Simulation summary

At the r2SCAN+rVV10 level, the etch step (*Ge)SiH(OH)2 + HF(g) + H2O(g) → *GeH + H2O(g) + SiHF(OH)2(g) (HF breaking the last Si-Ge back bond, with H2O as the proton's relay) on Ge(111), with one H on each top Ge atom (1.25 nm² cell) (remark: not checked against measurements) shows a pre-reaction coadsorption energy of the two molecules (negative values indicate binding) of -1.17 eV, an overall reaction energy (isolated reactants to isolated products) of -1.24 eV, a ΔE (separated reactants → adsorbed products) of -1.91 eV and an energy change on desorption of both gaseous product molecules of 0.66 eV.